DFT results

a-In-Ga-O (cation ratio In:Ga = 2:1), In atom (neighbours O at 2.12, 2.18, 2.23, 2.24 and 2.32 Å; nearest metal Ga at 3.39 Å; 2.28 Å from the defect) at an O vacancy (charge +1; the missing O was bonded to 1 In and 2 Ga; nearest metals Ga at 1.8 Å, Ga at 2.1 Å, In at 2.3 Å, In at 3.1 Å and In at 3.5 Å) by LAK on r2SCAN geometries (remark: a learned potential made the glass; it may ionize in a larger cell; this form is never the stable one in HSE06) -> s-channel spin population in the atom's projector augmented-wave sphere 0.027 electrons, on-site p spin magnetisation within the PAW radius 0.013 electrons, spin-up minus spin-down d occupation in the atom's PAW sphere 0.005 electrons
amorphous In-Ga oxide (In:Ga = 1:2), In atom (neighbours O at 2.04, 2.05, 2.05 and 2.15 Å; nearest metal Ga at 3.10 Å; 4.89 Å from the defect) at an O vacancy (charge +1; the missing O was bonded to 1 In and 2 Ga; nearest metals In at 1.9 Å, Ga at 1.9 Å, Ga at 2.3 Å, Ga at 3.1 Å and Ga at 3.7 Å) by HSE06 on r2SCAN geometries (remark: a learned potential made the glass; this form is never the stable one in HSE06) -> s-channel spin population in the atom's projector augmented-wave sphere 0.003 electrons, on-site p spin magnetisation within the PAW radius 0.001 electrons, spin-up minus spin-down d occupation in the atom's PAW sphere 0.000 electrons
a-Ga₂O₃, Ga atom (neighbours O at 1.86, 1.86, 1.97 and 2.01 Å; nearest metal Ga at 2.66 Å; 1.8 Å from the defect) at an O vacancy holding one H (charge 0; as H on metal; the missing O was bonded to 3 Ga; nearest metals Ga at 1.2 Å, Ga at 1.8 Å, Ga at 2.5 Å, Ga at 3.1 Å and Ga at 3.2 Å) by LAK on r2SCAN geometries (remark: a learned potential made the glass; this form is never the stable one in HSE06) -> s-channel spin population in the atom's projector augmented-wave sphere 0.019 electrons, on-site p spin magnetisation within the PAW radius 0.029 electrons, spin-up minus spin-down d occupation in the atom's PAW sphere 0.020 electrons
amorphous In-Zn oxide (In:Zn = 1:1), In atom (neighbours O at 2.12, 2.12, 2.16, 2.17 and 2.19 Å; nearest metal Zn at 2.99 Å; 4.8 Å from the defect) at an O vacancy (charge +1; the missing O was bonded to 3 In and 1 Zn; nearest metals Zn at 1.8 Å, In at 2.1 Å, In at 2.1 Å, In at 2.9 Å and In at 3.1 Å) by DFT (r2SCAN) (remark: a learned potential made the glass; it may ionize in a larger cell; this form is never the stable one in HSE06) -> s-channel spin population in the atom's projector augmented-wave sphere 0.003 electrons, on-site p spin magnetisation within the PAW radius 0.001 electrons, spin-up minus spin-down d occupation in the atom's PAW sphere 0.000 electrons
amorphous In-Ga-Zn oxide (In:Ga:Zn = 3:2:1), H atom (neighbours Ga at 1.66 Å (which has 3 O), In at 2.40 Å (4 O); nearest O at 2.79 and 2.80 Å) at an O vacancy holding one H (charge 0; as H on metal; the missing O was bonded to 2 In, 1 Ga and 1 Zn; nearest metals Ga at 1.9 Å, In at 2.4 Å, Zn at 2.5 Å, In at 2.6 Å and In at 3.6 Å) by DFT (r2SCAN) (remark: a learned potential made the glass; it may ionize in a larger cell; this form is never the stable one in HSE06) -> s-channel spin population in the atom's projector augmented-wave sphere 0.033 electrons
amorphous In-Ga-Zn oxide (In:Ga:Zn = 1:1:2), O atom (neighbours Zn at 1.87 Å (which has 3 O), Zn at 1.97 Å (4 O), In at 2.05 Å (6 O); 4.19 Å from the defect) at an O vacancy holding one H (charge 0; as H on metal; the missing O was bonded to 1 Ga and 2 Zn; nearest metals Ga at 1.8 Å, Zn at 2.1 Å, Zn at 2.7 Å, Zn at 2.8 Å and Zn at 3.7 Å) by LAK on r2SCAN geometries (remark: a learned potential made the glass; it may ionize in a larger cell; this form is never the stable one in HSE06) -> s-channel spin population in the atom's projector augmented-wave sphere 0.007 electrons, on-site p spin magnetisation within the PAW radius 0.061 electrons
amorphous InGaZnO4 of low density (5.53 g/cm³), Ga atom (neighbours O at 1.81, 1.82 and 1.83 Å; H at 1.73 Å; nearest metal Zn at 3.15 Å; 1.73 Å from the defect) at an O vacancy holding two H (charge +1; as two H on metals; the missing O was bonded to 1 Ga and 2 Zn; nearest metals Zn at 1.8 Å, Ga at 2.2 Å, Zn at 2.5 Å, Zn at 3.3 Å and Ga at 3.7 Å) by HSE06 on r2SCAN geometries (remark: a learned potential made the glass; the structure isn't a minimum in HSE06; this form is never the stable one in HSE06) -> s-channel spin population in the atom's projector augmented-wave sphere -0.002 electrons, on-site p spin magnetisation within the PAW radius 0.014 electrons, spin-up minus spin-down d occupation in the atom's PAW sphere 0.012 electrons
amorphous Ga-Zn oxide (Ga:Zn = 1:2), O atom (neighbours Zn at 1.89 Å (which has 4 O), Zn at 1.92 Å (4 O), Zn at 1.95 Å (4 O); 2.45 Å from the defect) at an O vacancy (charge +1; the missing O was bonded to 2 Ga and 2 Zn; nearest metals Ga at 1.7 Å, Zn at 2.4 Å, Zn at 2.7 Å, Ga at 2.9 Å and Zn at 3.3 Å) by LAK on r2SCAN geometries (remark: a learned potential made the glass; it may ionize in a larger cell; this form is never the stable one in HSE06) -> s-channel spin population in the atom's projector augmented-wave sphere 0.006 electrons, on-site p spin magnetisation within the PAW radius 0.056 electrons
amorphous oxide with a metal composition of In:Ga:Zn = 5:1:6, O atom (neighbours Zn at 1.95 Å (which has 4 O), Zn at 1.98 Å (4 O), Zn at 2.04 Å (5 O), In at 2.21 Å (4 O); 3.39 Å from the defect) at an O vacancy (charge +1; the missing O was bonded to 1 In, 1 Ga and 2 Zn; nearest metals Ga at 1.9 Å, In at 2.0 Å, Zn at 2.0 Å, Zn at 2.8 Å and Zn at 2.9 Å) by LAK on r2SCAN geometries (remark: a learned potential made the glass; it may ionize in a larger cell; this form is never the stable one in HSE06) -> s-channel spin population in the atom's projector augmented-wave sphere 0.004 electrons, on-site p spin magnetisation within the PAW radius 0.045 electrons
amorphous oxide with a metal composition of In:Ga:Zn = 5:1:3, O atom (neighbours Zn at 1.92 Å (which has 4 O), Zn at 2.10 Å (4 O), In at 2.12 Å (5 O), In at 2.29 Å (4 O); 2.8 Å from the defect) at an O vacancy (charge +1; the missing O was bonded to 3 In and 1 Zn; nearest metals In at 1.9 Å, In at 2.1 Å, In at 2.7 Å, Zn at 2.7 Å and In at 3.6 Å) by DFT (r2SCAN) (remark: a learned potential made the glass; it may ionize in a larger cell; this form is never the stable one in HSE06) -> s-channel spin population in the atom's projector augmented-wave sphere 0.006 electrons, on-site p spin magnetisation within the PAW radius 0.046 electrons
amorphous Ga-Zn oxide (Ga:Zn = 1:1), O atom (neighbours Ga at 1.82 Å (which has 3 O), Zn at 1.88 Å (4 O), Zn at 1.93 Å (4 O); 3.35 Å from the defect) at an O vacancy (charge +1; the missing O was bonded to 2 Ga and 1 Zn; nearest metals Ga at 1.8 Å, Zn at 2.1 Å, Ga at 2.6 Å, Zn at 3.2 Å and Ga at 3.5 Å) by HSE06 on r2SCAN geometries (remark: a learned potential made the glass; this form is never the stable one in HSE06) -> s-channel spin population in the atom's projector augmented-wave sphere 0.006 electrons, on-site p spin magnetisation within the PAW radius 0.055 electrons
amorphous oxide with a metal composition of In:Ga:Zn = 2:3:1, O atom (neighbours Ga at 1.83 Å (which has 4 O), Ga at 1.84 Å (3 O), Zn at 1.96 Å (4 O); 2.39 Å from the defect) at an O vacancy (charge +1; the missing O was bonded to 2 In and 1 Ga; nearest metals Ga at 1.6 Å, In at 2.5 Å, In at 2.6 Å, Zn at 2.9 Å and Ga at 2.9 Å) by LAK on r2SCAN geometries (remark: a learned potential made the glass; this form is never the stable one in HSE06) -> s-channel spin population in the atom's projector augmented-wave sphere 0.010 electrons, on-site p spin magnetisation within the PAW radius 0.047 electrons
amorphous oxide with a metal composition of In:Ga:Zn = 2:1:2, O atom (neighbours In at 2.07 Å (which has 5 O), In at 2.07 Å (4 O), In at 2.09 Å (6 O); 3.92 Å from the defect) at an O vacancy holding one H (charge 0; as H on metal; the missing O was bonded to 1 In, 1 Ga and 1 Zn; nearest metals Ga at 1.8 Å, Zn at 1.9 Å, In at 2.7 Å, Zn at 3.0 Å and Zn at 3.3 Å) by DFT (r2SCAN) (remark: a learned potential made the glass; it may ionize in a larger cell; this form is never the stable one in HSE06) -> s-channel spin population in the atom's projector augmented-wave sphere 0.006 electrons, on-site p spin magnetisation within the PAW radius 0.047 electrons
amorphous In-Ga-Zn oxide (In:Ga:Zn = 3:1:2), In atom (neighbours O at 2.16, 2.18, 2.20, 2.20, 2.22 and 2.30 Å; nearest metal In at 3.18 Å; 5.02 Å from the defect) at an O vacancy holding one H (charge 0; as H on metal; the missing O was bonded to 3 In and 1 Ga; nearest metals Zn at 1.7 Å, Ga at 1.8 Å, In at 2.5 Å, Zn at 2.9 Å and Zn at 3.5 Å) by LAK on r2SCAN geometries (remark: a learned potential made the glass; this form is never the stable one in HSE06) -> s-channel spin population in the atom's projector augmented-wave sphere 0.006 electrons, on-site p spin magnetisation within the PAW radius 0.004 electrons, spin-up minus spin-down d occupation in the atom's PAW sphere 0.001 electrons
a-In-Zn-O (cation ratio In:Zn = 1:2), In atom (neighbours O at 2.13, 2.13, 2.14, 2.27 and 2.29 Å; nearest metal In at 2.98 Å; 2.21 Å from the defect) at an O vacancy (charge +1; the missing O was bonded to 2 In and 2 Zn; nearest metals In at 2.0 Å, Zn at 2.1 Å, In at 2.2 Å, Zn at 2.9 Å and Zn at 3.5 Å) by HSE06 on r2SCAN geometries (remark: a learned potential made the glass; it may ionize in a larger cell; this form is never the stable one in HSE06) -> s-channel spin population in the atom's projector augmented-wave sphere 0.037 electrons, on-site p spin magnetisation within the PAW radius 0.023 electrons, spin-up minus spin-down d occupation in the atom's PAW sphere 0.007 electrons
a-In-Zn-O (cation ratio In:Zn = 1:3), Zn atom (neighbours O at 1.92, 1.96, 1.99 and 2.04 Å; nearest metal Zn at 2.62 Å; 2.15 Å from the defect) at an O vacancy (charge +1; the missing O was bonded to 1 In and 3 Zn; nearest metals In at 1.9 Å, Zn at 2.2 Å, Zn at 2.5 Å, Zn at 2.5 Å and In at 3.3 Å) by HSE06 on r2SCAN geometries (remark: a learned potential made the glass; it may ionize in a larger cell; this form is never the stable one in HSE06) -> s-channel spin population in the atom's projector augmented-wave sphere 0.004 electrons, on-site p spin magnetisation within the PAW radius 0.004 electrons, spin-up minus spin-down d occupation in the atom's PAW sphere 0.009 electrons
a-Ga-Zn-O (cation ratio Ga:Zn = 1:5), Zn atom (neighbours O at 1.92, 1.98 and 1.99 Å; nearest metal Zn at 2.70 Å; 1.83 Å from the defect) at an O vacancy (charge +1; the missing O was bonded to 1 Ga and 2 Zn; nearest metals Ga at 1.8 Å, Zn at 1.8 Å, Zn at 1.8 Å, Zn at 3.1 Å and Zn at 3.4 Å) by DFT (r2SCAN) (remark: a learned potential made the glass; this form is never the stable one in HSE06) -> s-channel spin population in the atom's projector augmented-wave sphere 0.011 electrons, on-site p spin magnetisation within the PAW radius 0.010 electrons, spin-up minus spin-down d occupation in the atom's PAW sphere 0.018 electrons
a-In-Zn-O (cation ratio In:Zn = 1:5), Zn atom (neighbours O at 1.94, 1.96, 1.96 and 2.14 Å; nearest metal Zn at 2.82 Å; 1.97 Å from the defect) at an O vacancy (charge +1; the missing O was bonded to 2 In and 2 Zn; nearest metals Zn at 2.0 Å, In at 2.3 Å, Zn at 2.5 Å, In at 2.9 Å and Zn at 3.3 Å) by LAK on r2SCAN geometries (remark: a learned potential made the glass; it may ionize in a larger cell; this form is never the stable one in HSE06) -> s-channel spin population in the atom's projector augmented-wave sphere 0.011 electrons, on-site p spin magnetisation within the PAW radius 0.012 electrons, spin-up minus spin-down d occupation in the atom's PAW sphere 0.008 electrons
a-Ga-Zn-O (cation ratio Ga:Zn = 5:1), Ga atom (neighbours O at 1.85, 1.88, 1.90 and 2.28 Å; nearest metal Ga at 2.91 Å; 4.4 Å from the defect) with the most spin in its sphere at an O vacancy holding one H (charge 0; as H on metal; the missing O was bonded to 3 Ga; nearest metals Ga at 1.8 Å, Ga at 1.9 Å, Ga at 2.3 Å, Ga at 2.9 Å and Ga at 3.3 Å) by LAK on r2SCAN geometries (remark: a learned potential made the glass; this form is never the stable one in HSE06) -> s-channel spin population in the atom's projector augmented-wave sphere 0.087 electrons, on-site p spin magnetisation within the PAW radius 0.093 electrons, spin-up minus spin-down d occupation in the atom's PAW sphere 0.013 electrons
amorphous oxide with a metal composition of In:Ga:Zn = 4:1:1, O atom (neighbours Ga at 1.85 Å (which has 4 O), Zn at 1.97 Å (4 O), Zn at 2.05 Å (4 O), Zn at 2.24 Å (4 O); H at 1.86 Å; 1.87 Å from the defect) at interstitial H (charge 0; as H on metal; nearest metals Zn at 1.8 Å, Zn at 2.3 Å, Zn at 2.3 Å, Ga at 2.3 Å and Ga at 2.5 Å) by HSE06 on r2SCAN geometries (remark: a learned potential made the glass; the structure isn't a minimum in HSE06; this form is never the stable one in HSE06) -> s-channel spin population in the atom's projector augmented-wave sphere 0.009 electrons, on-site p spin magnetisation within the PAW radius 0.166 electrons
amorphous oxide with a metal composition of In:Ga:Zn = 1:2:1, Ga atom (neighbours O at 1.81, 1.85 and 1.97 Å; nearest metal Ga at 2.87 Å; 1.75 Å from the defect) with the most spin in its sphere at an O vacancy (charge +1; the missing O was bonded to 1 In and 2 Ga; nearest metals Ga at 1.7 Å, In at 2.0 Å, Ga at 2.4 Å, Zn at 2.7 Å and Ga at 3.6 Å) by LAK on r2SCAN geometries (remark: a learned potential made the glass; this form is never the stable one in HSE06) -> s-channel spin population in the atom's projector augmented-wave sphere 0.082 electrons, on-site p spin magnetisation within the PAW radius 0.092 electrons, spin-up minus spin-down d occupation in the atom's PAW sphere 0.007 electrons
amorphous oxide with a metal composition of In:Ga:Zn = 1:3:6, O atom (neighbours Ga at 1.85 Å (which has 4 O), Ga at 1.85 Å (3 O), In at 2.19 Å (4 O); 2.29 Å from the defect) at an O vacancy holding one H (charge 0; as H on metal; the missing O was bonded to 2 In, 1 Ga and 1 Zn; nearest metals In at 1.9 Å, Zn at 2.0 Å, Ga at 2.6 Å, In at 2.6 Å and Zn at 3.0 Å) by DFT (r2SCAN) (remark: a learned potential made the glass; this form is never the stable one in HSE06) -> s-channel spin population in the atom's projector augmented-wave sphere 0.005 electrons, on-site p spin magnetisation within the PAW radius 0.043 electrons
amorphous oxide with a metal composition of In:Ga:Zn = 1:1:4, O atom (neighbours Zn at 1.84 Å (which has 3 O), Zn at 1.94 Å (4 O), Zn at 1.95 Å (4 O); 2.95 Å from the defect) at an O vacancy (charge +1; the missing O was bonded to 1 Ga and 3 Zn; nearest metals Ga at 1.7 Å, Zn at 1.7 Å, Zn at 2.2 Å, Zn at 2.6 Å and Zn at 2.9 Å) by DFT (r2SCAN) (remark: a learned potential made the glass; this form is never the stable one in HSE06) -> s-channel spin population in the atom's projector augmented-wave sphere 0.003 electrons, on-site p spin magnetisation within the PAW radius 0.075 electrons
a-In-Zn-O (cation ratio In:Zn = 5:1), O atom (neighbours Zn at 2.05 Å (which has 5 O), In at 2.17 Å (4 O), In at 2.22 Å (4 O), In at 2.23 Å (5 O); 1.99 Å from the defect) at an O vacancy (charge +1; the missing O was bonded to 2 In and 1 Zn; nearest metals In at 1.6 Å, Zn at 2.1 Å, In at 2.5 Å, In at 2.6 Å and Zn at 2.7 Å) by LAK on r2SCAN geometries (remark: a learned potential made the glass; it may ionize in a larger cell; this form is never the stable one in HSE06) -> s-channel spin population in the atom's projector augmented-wave sphere 0.010 electrons, on-site p spin magnetisation within the PAW radius 0.084 electrons